Simulation summary

compound & system & functional & remark & ground-state IAO charge of N [e] \\
\hline
Si$_{3}$N$_{4}$ on polar Al$_{0.25}$Ga$_{0.75}$N surfaces & N atom (bonded to 3 Si at 1.66 to 1.76 Å; 5.3 Å from the defect's centre; 5.4 Å into the amorphous Si3N4 from the interface at the metal face (0001) of Al0.25Ga0.75N) at an N vacancy (charge 0; spin moment 1 μB; 3.7 Å into the amorphous Si3N4 from the interface at the N face (000-1) of Al0.25Ga0.75N) in a stack & HSE06 & one small model of the interface; the carrier is trapped on other atoms nearby & -1.11 \\
pseudomorphic Al0.25Ga0.75N on GaN(0001) & N atom (bonded to 1 Al at 1.92 Å and 3 Ga at 1.94 to 1.97 Å; 3.2 Å from the defect's centre; 1.0 Å into the Al0.25Ga0.75N from the interface at the Ga face (0001) of GaN) at an N vacancy (charge +1; 1.6 Å into the GaN from the interface at the Ga face (0001) of GaN) in a stack & HSE06 & one small model of the interface; the alloy is an ordered stand-in & -0.89 \\
SiO$_{2}$ on the (0001) and (000-1) surfaces of 4H-SiC & added N atom (bonded to 2 H at 1.01 Å and 1 C at 1.47 Å; 0.7 Å into the amorphous SiO2 from the interface at the C face (000-1) of 4H-SiC) at a C dangling bond (backed by three Si) with added NH2 (charge 0; 0.6 Å into the amorphous SiO2 from the interface at the C face (000-1) of 4H-SiC) in a stack & HSE06 & one small model of the interface & -0.66 \\
SiO$_{2}$ on polar Al$_{0.25}$Ga$_{0.75}$N surfaces & N atom (bonded to 1 H at 1.01 Å, 1 Al at 1.91 Å and 2 Ga at 1.97 Å; bonded to the added H; 6.1 Å into the Al0.25Ga0.75N from the interface at the N face (000-1) of Al0.25Ga0.75N) at interstitial H (charge +1; 5.1 Å into the Al0.25Ga0.75N from the interface at the N face (000-1) of Al0.25Ga0.75N) in a stack & HSE06 & one small model of the interface & -0.85 \\